First-principles data

| Formula | System | Theory | Remark | Result |
|---|---|---|---|---|
| 4H-carborundum | pair made of Be replacing Si and a F interstitial defect, 4H polytype, charge 0, spin 1/2, on the hexagonal site of Si, about Cs symmetry, nucleus: F with 1 C at 1.48 Å and 1 Be at 1.52 Å, part of the defect, 2.29 Å from the atom with the most spin | hybrid DFT (HSE06) | in a test radical the isotropic part was over 25% off the all-electron value | ¹⁹F isotropic hfc constant 464 MHz; ¹⁹F dipolar hyperfine coupling T (A∥ = A_iso + 2T) 37.2 MHz |
| monoclinic zirconium(IV) oxide | pair made of Ga replacing Zr and a F interstitial defect, charge -1, spin 1/2, about C1 symmetry, nucleus: F with 3 Zr at 2.15 to 2.68 Å and 3 O at 2.38 to 2.45 Å, part of the defect, 2.38 Å from the atom with the most spin | DD-PBE0 on HSE06 geometries | this charge is never the stable one | ¹⁹F isotropic hfc constant -6.82 MHz; ¹⁹F dipolar hyperfine coupling T (A∥ = A_iso + 2T) -3.06 MHz; spin density integrated over the atom's Voronoi cell 0.000 electrons |
| θ-aluminum(III) oxide | pair made of F replacing O and F replacing O, charge -1, spin 1/2, on the O site with 3 Al at a mean 1.83 Å and the O site with 3 Al at a mean 1.79 Å, about C1 symmetry, nucleus: F with 2 Al at 1.81 to 1.82 Å, part of the defect, 3.0 Å from the atom with the most spin | hybrid DFT (HSE06) | in a test radical the isotropic part was over 25% off the all-electron value | ¹⁹F isotropic hfc constant 33.1 MHz; ¹⁹F dipolar hyperfine coupling T (A∥ = A_iso + 2T) 6.02 MHz |
| cubic yttrium sesquioxide | pair made of F replacing O and Zr replacing Y, charge -1, spin 1/2, on the Y site with 6 O at a mean 2.28 Å, about C1 symmetry, nucleus: F with 3 Y at 2.27 to 2.38 Å, part of the defect, 2.31 Å from the atom with the most spin | r2SCAN on HSE06 geometries | in a test radical the isotropic part was over 25% off the all-electron value | ¹⁹F isotropic hfc constant 13.3 MHz; ¹⁹F dipolar hyperfine coupling T (A∥ = A_iso + 2T) 2.57 MHz |
| zircon-type hafnium(IV) silicate | pair made of F replacing O and N replacing O, charge -1, spin 1/2, about Cs symmetry, nucleus: F with 2 Hf at 2.04 to 2.29 Å, part of the defect, 2.57 Å from the atom with the most spin | r2SCAN on HSE06 geometries | this charge is never the stable one; in a test radical the isotropic part was over 25% off the all-electron value | ¹⁹F isotropic hfc constant -4.43 MHz; ¹⁹F dipolar hyperfine coupling T (A∥ = A_iso + 2T) 0.92 MHz |